{"compound": "Rh2CoNiTi3Al", "space_group": "No. 38", "method": "PBEsol", "remark": "doubtful", "highest spin moment of any atom [μ_B]": 0.868}
{"compound": "HfZrTa2Nb2V2C8", "space_group": "R3m", "method": "SevenNet-0 (machine-learned potential)", "elastic stiffness coefficient c44 [GPa]": 132.5, "highest Gamma-point phonon wavenumber of the calculated cell [cm⁻¹]": 632.4}
{"compound": "WSTe", "space_group": "No. 187", "system": "W(Te) (q = 0) center (site 2 of 2), 36-site supercell", "method": "rVV10", "calculated energy gap between occupied and unoccupied states [eV]": 0.000}
{"compound": "PbCaTi2O6", "space_group": "Pmm2", "system": "neutral O vacancy (site 4 of 4), 30-atom cell", "method": "PBE", "calculated largest E_g near the Fermi energy [eV]": 2.354, "calculated energy gap between occupied and unoccupied states [eV]": 0.000}
{"compound": "InGaAlSb3", "space_group": "No. 156", "system": "Pb(In) center, +1% biaxial strain in the (0001) plane (indexed on the ordered cell), 1 in 4", "method": "PBE", "unit cell dimension a [Å]": 4.548, "lattice constant c [Å]": 11.06, "⟨d_NN⟩ (dopant site, 4-fold coordination) [Å]": 2.956, "volume change per atom [%]": 0.867}
{"compound": "TiGeS2Se2", "system": "sheet", "method": "RPBE", "remark": "doubtful: the cell and its end members may not have kept one structure", "alloy formation energy referenced to the corresponding TiSSe and GeSSe sheets [meV atom⁻¹]": 2.045}
{"compound": "BaSr3S4", "space_group": "Pm-3m", "method": "PET-MAD-S 1.6 (machine-learned potential)", "average volume per atom [Å³/atom]": 29.1}
{"compound": "Ti5Ga4", "space_group": "P63/mcm", "system": "In substituting for Ga (9-fold site), 1 in 16", "method": "r2SCAN", "electronic density of states near the Fermi level (within about 0.4 eV) [states/eV per atom]": 0.925}
{"compound": "ordered In0.5Al0.25Ga1.25O3", "space_group": "No. 1", "method": "HSE06@PBE", "calculated VBM–CBM gap [eV]": 3.50}
{"compound": "SrPbTi2O6", "space_group": "No. 225", "method": "PBE", "remark": "doubtful: the cell and its end members may not have kept one structure", "mixing energy relative to SrTiO3 and PbTiO3 in the Pm-3m structure [meV atom⁻¹]": -0.830}
{"compound": "Na3PN2O6", "space_group": "No. 44", "system": "(010) surface plane, film 10.5 angstroms in thickness", "method": "SevenNet-l3i5 (machine-learned potential)", "E_surf [J/m^2]": 0.23}
{"compound": "ordered In0.25Ga0.5Al0.25P", "space_group": "No. 8", "system": "(010) surface plane, film 7.8 angstroms in thickness", "method": "PBEsol", "E_vac − E_CBM [eV]": 3.88}
{"compound": "corundum-type In2O3", "space_group": "R-3c", "system": "(0001) surface, 4.8 Å film", "method": "HSE06", "ionization energy [eV]": 6.54, "expt.": "In2O3 (Ia-3): ionisation energy 8.15 eV"}
{"compound": "ordered Al0.5Ga0.5As", "space_group": "No. 123", "system": "(110) surface plane, film 13.4 angstroms in thickness", "method": "SCAN", "remark": "doubtful: it includes the strain energy of another functional's geometry", "E_surf [J/m^2]": 0.47}
{"compound": "half-Heusler TiFeSb", "system": "(110) surface plane, film 6.2 angstroms in thickness", "method": "BLYP", "net magnetic moment μ [Bohr magnetons per atom]": 0.33}
{"compound": "C49 zirconium disilicide", "system": "(110) surface plane, film 7.1 angstroms in thickness", "method": "PBEsol", "E_surf [J/m^2]": 2.08}
{"compound": "ordered InTe0.5Se0.5", "space_group": "No. 8", "system": "two-dimensional crystal, 2 layers thick", "method": "HSE06@PBE", "remark": "doubtful", "E_vac − E_CBM [eV]": 4.05}
{"compound": "Ba2TiNbO6", "space_group": "Cmmm", "system": "P substituting for O (next to 2 Ti), 1 in 18", "method": "r2SCAN+D3(BJ)", "electronic density of states near the Fermi level (within about 0.4 eV) [states/eV per atom]": 0.186}
{"compound": "ordered Hf0.5Zr0.5S1.5Te0.5", "space_group": "No. 8", "system": "two-dimensional crystal, 5 layers thick", "method": "rVV10", "remark": "doubtful", "work function Φ [eV]": 5.14}
{"compound": "CrB-type calcium monosilicide", "system": "(001) surface plane, film 3.9 angstroms in thickness", "method": "PW91", "remark": "doubtful: it includes the strain energy of another functional's geometry", "E_surf [J/m^2]": 0.84}
{"compound": "lithium metagermanate (Li2GeO3)", "space_group": "No. 36", "method": "PBE", "remark": "doubtful: it includes the strain energy of another functional's geometry", "formation energy [eV/atom]": -1.93}
{"compound": "VReSi4", "space_group": "C2/m", "system": "(100) surface, 19.1 Å film", "method": "r2SCAN", "remark": "doubtful: it includes the strain energy of another functional's geometry", "E_surf [J/m^2]": 2.54}
{"compound": "TiCu", "space_group": "P-6m2", "method": "PBE", "calculated VBM–CBM gap [eV]": 0.00}
{"compound": "MgZnGe2O6", "space_group": "C2/c", "method": "SevenNet-l3i5 (machine-learned potential)", "polycrystalline shear modulus in the Voigt-Reuss-Hill approximation [GPa]": 37.97, "polycrystalline Young's modulus (Hill) [GPa]": 93.86, "highest Gamma-point phonon wavenumber of the calculated cell [cm⁻¹]": 778.5, "mixing energy relative to MgGeO3 and ZnGeO3 in the C2/c structure [meV atom⁻¹]": -0.276, "ν (Hill average)": 0.236, "v_L (polycrystal) [km/s]": 4.826}